Simulation summary

[DFT (PBEsol)] Be2 Ca1 N2 in I4/mcm, No. 140, carriers: holes, per-atom: 0.1: superconducting transition temperature at a doping of 0.1 holes per atom = 2.2 K, superconducting transition temperature from anisotropic theory with 0.1 holes per atom = 2.9 K, electron-phonon coupling constant λ at a doping of 0.1 holes per atom = 0.44, ω_log at 0.1 holes/atom = 35.6 meV
[DFT (PBEsol)] Be1 Mg1 Te2 in I-42d, No. 122, carriers: holes, per-atom: 0.1: superconducting transition temperature at a doping of 0.1 holes per atom = 2.8 K, superconducting transition temperature from anisotropic theory with 0.1 holes per atom = 2.8 K, electron-phonon coupling constant λ at a doping of 0.1 holes per atom = 0.65, ω_log at 0.1 holes/atom = 10.7 meV
[DFT (PBEsol)] Ba2 Sb2 Zn1 in Ibam, No. 72, carriers: holes, per-atom: 0.1: superconducting transition temperature at a doping of 0.1 holes per atom = 0.0 K, superconducting transition temperature from anisotropic theory with 0.1 holes per atom = 0.0 K, electron-phonon coupling constant λ at a doping of 0.1 holes per atom = 0.17, ω_log at 0.1 holes/atom = 8.8 meV
[DFT (PBEsol)] Cu2BeSiTe4 in I-4, carriers: holes, per-atom: 0.1: superconducting transition temperature at a doping of 0.1 holes per atom = 0.0 K, superconducting transition temperature from anisotropic theory with 0.1 holes per atom = 0.0 K, electron-phonon coupling constant λ at a doping of 0.1 holes per atom = 0.29, ω_log at 0.1 holes/atom = 11.9 meV